First-principles data

hybrid DFT (HSE06) predicts that O-site N near the a-HfO2/a-InGa3Zn2O8 interface (0.1 Å into the amorphous InGa3Zn2O8 from interface 1, at a site bonded to 2 Hf + 1 In) (remark: one site in one model; a metastable level; the glass itself may hold the carrier; includes a wider rearrangement of the stack; not converged with the cell's size; this method missed its lab check; includes rebonding) has a vertical defect level above the valence band edge of amorphous InGa3Zn2O8, charge state 0 to -1 of 3.57 eV, a Franck-Condon shift in the final state of the 0 → -1 charge transition of 1.41 eV, a vertical defect level above the valence band edge of amorphous InGa3Zn2O8, charge state -1 to 0 of 0.90 eV, a Franck-Condon shift in the final state of the -1 → 0 charge transition of 1.26 eV and a ΔQ = (Σ mi ΔR_i²)^½ between charge states 0 and -1 of 21.2 amu^½ Å.